{"compound": "Ta2NbB6", "space_group": "P6/mmm", "method": "DFT (r2SCAN)", "heat of formation [eV atom⁻¹]": -0.71}
{"compound": "OsPS", "space_group": "#14", "method": "DFT (PBE)", "heat of formation [eV atom⁻¹]": -0.53}
{"compound": "Sr3P4O13", "space_group": "P1", "method": "DFT (r2SCAN)", "heat of formation [eV atom⁻¹]": -2.85}
{"compound": "Li3La2N3", "space_group": "R-3m", "method": "DFT (r2SCAN)", "heat of formation [eV atom⁻¹]": -0.95}